Calculated properties

| Compound | Space group | experimental value | Functional | Remark | ΔH$_f$ [eV atom⁻¹] |
|---|---|---|---|---|---|
| Nb$_4$RuAlN$_2$ | P$\bar{6}$m2 | - | HSE | doubtful: it includes the strain energy of another functional's geometry | -0.71 |
| NaZnP | P6$_3$/mmc | - | LDA | - | -0.44 |
| BaSrCa$_2$Ni$_4$Si$_4$ | I4mm | - | BLYP | doubtful: it includes the strain energy of another functional's geometry | -0.47 |
| YZn$_3$Co$_2$ | Cmmm | - | r2SCAN+rVV10 | - | -0.20 |
| SrMgZn2 | R3m | - | GGA-PBEsol | - | -0.13 |
| BaSr2CdTe4 | P2/m | - | rMS-RPBEl | - | -1.36 |
| NbCuRhAl | P4mm | - | r²SCAN | - | -0.49 |
| SrMgPd$_2$ | R$\bar{3}$m | - | r²SCAN | - | -0.60 |
| In$_3$AlAs$_2$Sb$_2$ | P3m1 | - | PET-OMat-S (machine-learned potential) | - | -0.16 |
| AuInS2 | Pmn21 | - | r²SCAN | - | -0.39 |
| Cd$_2$SnPbBi$_4$ | I$\bar{4}$ | - | WC | doubtful: it includes the strain energy of another functional's geometry | 0.15 |
| BaCaSiS4 | P21/m | - | r²SCAN | - | -1.85 |
| Hf$_2$TiRu$_3$Fe$_3$Si$_3$ | Imm2 | - | GGA-PBEsol | - | -0.71 |
| YCoAl$_5$ | P4/mmm | - | GGA-PBEsol | - | -0.48 |
| In$_2$CF$_2$ | P$\bar{3}$m1 | - | revTPSS | - | -0.82 |
| InGa$_2$Al$_2$Sb$_5$ | I$\bar{4}$m2 | - | HSE | - | -0.24 |
| Na2AgTlBr2Cl4 | P1 | - | GGA-PBEsol | - | -1.09 |
| Zn$_3$STe$_2$ | Cc | - | r2SCAN+D4 | doubtful: it includes the strain energy of another functional's geometry | -0.68 |
| Pd3Te2 | R32 | - | revTPSS | - | -0.33 |
| V3S4Se2 | P3m1 | - | SOGGA11 | doubtful: it includes the strain energy of another functional's geometry | -0.75 |
| MgHg$_2$Te$_3$ | Imm2 | - | PET-OMat-S (machine-learned potential) | - | -0.39 |
| ZnPd$_2$In | Fm$\bar{3}$m | - | PET-OMAD-S (machine-learned potential) | - | -0.53 |
| GaAl$_5$ | P$\bar{6}$m2 | - | HSE | doubtful: it includes the strain energy of another functional's geometry | 0.06 |
| Sc$_3$AsS$_2$Se$_4$ | Cm | - | BEEF-vdW | - | -1.37 |
| B$_3$P$_2$Sb | P$\bar{4}$m2 | - | r2SCAN+SOC | - | -0.09 |
| Ag$_2$In$_2$SeS$_3$ | C2 | - | r2SCAN+D4 | doubtful: it includes the strain energy of another functional's geometry | -0.59 |
| CaYCuZn | F-43m | - | GGA-PBEsol | - | -0.18 |
| kesterite Ag2ZnGeS4 | I-4 | Ag2ZnGeS4 (phase not stated): formation enthalpy = -448.9 kJ/mol (298.15 K, from equilibrium with GeS, Ge and ZnS, extrapolated from about 500 K, EMF of galvanic cells) | r2SCAN+SOC | doubtful: it includes the strain energy of another functional's geometry | -0.50 |
| ordered Mg$_{0.25}$Cd$_{0.75}$Ge$_2$ | R$\bar{3}$m | - | PBEsol+D3(BJ) | doubtful: it includes the strain energy of another functional's geometry | 0.14 |
| Cd$_2$MnS$_3$ | P6$_3$mc | - | r²SCAN | not the ground state | -0.91 |
| Ga$_6$P$_3$As$_2$Sb | Pmm2 | - | LDA | doubtful: it includes the strain energy of another functional's geometry | -0.30 |
| YKSTe | R3m | - | optPBE-vdW | - | -1.72 |